{"formula": "Mn₄MoZr", "sg": "F4̄3m, no. 216", "xc": "DFT-r2SCAN", "n(Zr 4d) per atom summed over filled states": 3.2, "mean energy of the filled zirconium 4d states measured from the Fermi level [eV]": -1.97, "n(Mo 4d) per atom summed over filled states": 5.5, "mean energy of the filled molybdenum 4d states measured from the Fermi level [eV]": -1.59, "n(Mn 3d) per atom summed over filled states": 5.6, "mean energy of the filled manganese 3d states measured from the Fermi level [eV]": -2.93}
{"formula": "C₄H₈Br₂CuN₂O₄", "sg": "C2/c, no. 15", "xc": "r²SCAN+rVV10", "elastic stiffness constant C11 [GPa]": 39.3, "elastic stiffness constant C12 [GPa]": 16.5, "elastic stiffness constant C13 [GPa]": 15.7, "elastic stiffness constant C22 [GPa]": 37.2, "elastic stiffness constant C23 [GPa]": 17.7, "elastic stiffness constant C33 [GPa]": 28.0}
{"formula": "AuAg₄O₄", "sg": "I4/m, no. 87", "xc": "DFT-r2SCAN", "volume-normalised absorption cross-section of a small spherical particle in water over 400–700 nm [μm²/μm³]": 9.5, "volume-normalised absorption cross-section of a small spherical particle in water over 700–1350 nm [μm²/μm³]": 9.6}
{"formula": "Cu₄Ca₃Ge₄", "sg": "Immm, no. 71", "xc": "DFT-r2SCAN", "average atomic basin volume of calcium from Bader analysis [Å^3]": 13.1, "average atomic basin volume of copper from Bader analysis [Å^3]": 16.0, "average atomic basin volume of germanium from Bader analysis [Å^3]": 23.8}
{"formula": "Co₂YGeP", "sg": "I4mm, no. 107", "xc": "DFT-r2SCAN", "absorptive part of the interband relative permittivity at 0.5 eV": 35, "absorptive part of the interband relative permittivity at 0.75 eV": 29, "absorptive part of the interband relative permittivity at 1 eV": 20, "absorptive part of the interband relative permittivity at 1.25 eV": 13, "absorptive part of the interband relative permittivity at 1.5 eV": 13, "absorptive part of the interband relative permittivity at 2 eV": 12}
{"formula": "PrKTe₂", "sg": "R3̄m, no. 166", "xc": "r²SCAN+rVV10 shifted to the HSE06 gap", "long-wavelength limit of the optical refractive index n_∞": 2.50, "high-frequency dielectric constant": 6.25, "589 nm refractive index": 2.83, "Δn (long-wavelength limit)": 0.179, "double refraction for 589 nm light": 0.331, "optical absorption edge at 1 μm⁻¹ (direct transitions only) [eV]": 2.66}
{"formula": "MoSr₃N₄", "sg": "Pbca, no. 61", "xc": "DFT-r2SCAN", "K/G": 2.11, "longitudinal sound velocity [km s⁻¹]": 4.87, "S-wave velocity V_S [km s⁻¹]": 2.63, "v_m [km s⁻¹]": 2.93, "characteristic Debye temperature Θ [K]": 330, "lower limit of lattice thermal conductivity [W/(m·K)]": 0.81}
{"formula": "NiGdBC", "sg": "P4/nmm, no. 129", "xc": "DFT-r2SCAN", "ε_1 at 633 nm": 3.6, "imaginary part of the dielectric constant at a wavelength of 633 nm": 19}
{"formula": "CaIrZnSi2", "sg": "I-4m2", "xc": "DFT-r2SCAN", "spectral reflectance R(λ) at 450 nm [%]": 41, "spectral reflectance R(λ) at 550 nm [%]": 42, "spectral reflectance R(λ) at 633 nm [%]": 46, "spectral reflectance R(λ) at 650 nm [%]": 51}
{"formula": "KCeMnTe3", "sg": "Cmcm", "xc": "r²SCAN+rVV10", "shortest Mn–Te bond length [Å]": 2.70, "shortest Ce–Te bond length [Å]": 3.19, "shortest K–Te bond length [Å]": 3.55}
{"formula": "Al₂ZnCu₄Hf", "sg": "R3̄m, no. 166", "xc": "DFT-r2SCAN", "shortest Cu–Zn bond length [Å]": 2.44, "shortest Cu–Al bond length [Å]": 2.47, "shortest Hf–Cu bond length [Å]": 2.72}
{"formula": "PaCoO₄", "sg": "P4/nbm, no. 125", "xc": "r²SCAN+U", "valence-band separation E_v1 − E_v2 within the VBM spin channel [eV]": 0.00}
{"formula": "SnAgBa₂", "sg": "Fm3̄m, no. 225", "xc": "DFT-r2SCAN", "spectral reflectance R(λ) at 450 nm [%]": 55, "spectral reflectance R(λ) at 550 nm [%]": 48, "spectral reflectance R(λ) at 633 nm [%]": 41, "spectral reflectance R(λ) at 650 nm [%]": 42}
{"formula": "ordered La₃AsTe₀.₅S₁.₅", "sg": "C2/m, no. 12", "xc": "r²SCAN+rVV10", "perceptual lightness L*": 51, "CIE 1976 a* coordinate": -11, "CIE b*": -11, "chroma (C*_ab)": 15}
{"formula": "Fe₂Ca₂Ge₂N", "sg": "C2/m, no. 12", "xc": "DFT-r2SCAN", "shortest Fe–N bond length [Å]": 1.81, "shortest Fe–Ge bond length [Å]": 2.43, "shortest Ca–N bond length [Å]": 2.59}
{"formula": "Ti8Bi2Sb", "sg": "C2/m", "xc": "DFT-r2SCAN", "product of resistivity and electron mean free path along the least favourable axis [×10⁻¹⁶ Ω m²]": 81.2}
{"formula": "Sr₃Se₃O₈Cl₂", "sg": "Pnma, no. 62", "xc": "DFT-r2SCAN", "n(Se 4p) per atom summed over filled states": 2.1, "occupied Se 4p band centre relative to the VBM [eV]": -4.79, "n(Cl 3p) per atom summed over filled states": 5.8, "occupied Cl 3p band centre relative to the VBM [eV]": -1.07, "n(O 2p) per atom summed over filled states": 5.0, "occupied O 2p band centre relative to the VBM [eV]": -2.51}
{"formula": "AlFe₂Ge", "sg": "Fm3̄m, no. 225", "xc": "DFT-r2SCAN", "modulus of rigidity (G) [GPa]": 110, "elastic modulus [GPa]": 253, "lateral contraction ratio ν": 0.15, "volumetric mass density [g/cm³]": 7.49, "K [GPa]": 121, "elastic anisotropy index Aᵁ": 0.07}
{"formula": "TaNi2Pt8", "sg": "C2/m", "xc": "DFT-r2SCAN", "modulus of the nickel nuclear quadrupole coupling e²Qq/h [MHz]": 16.6, "highest nuclear quadrupole resonance frequency of nickel [MHz]": 8.82}
{"formula": "HgPbNa₂F₈", "sg": "P2/m, no. 10", "xc": "r²SCAN shifted to the HSE06 gap", "long-wavelength limit of the optical refractive index n_∞": 1.52, "high-frequency dielectric constant": 2.31, "589 nm refractive index": 1.54, "Δn (long-wavelength limit)": 0.078, "double refraction for 589 nm light": 0.084, "Abbe no.": 39}
{"formula": "ZnTi₃N", "sg": "Cmcm, no. 63", "xc": "DFT-r2SCAN", "elastic stiffness constant C44 [GPa]": 105, "elastic stiffness constant C55 [GPa]": 104, "elastic stiffness constant C66 [GPa]": 120}
{"formula": "WNb₂Zr", "sg": "P4/mmm, no. 123", "xc": "DFT-r2SCAN", "computed band gap with SOC [eV]": 0.00}
{"formula": "Y2Ni2Sn", "sg": "P4/mbm", "xc": "DFT-r2SCAN", "elastic stiffness constant C11 [GPa]": 137, "elastic stiffness constant C12 [GPa]": 65.7, "elastic stiffness constant C13 [GPa]": 75.8, "elastic stiffness constant C33 [GPa]": 116, "elastic stiffness constant C44 [GPa]": 47.0, "elastic stiffness constant C66 [GPa]": 42.4}
{"formula": "NpSr₃Na₂S₆", "sg": "C2/m, no. 12", "xc": "r²SCAN+rVV10", "formation energy [eV atom⁻¹]": -2.08}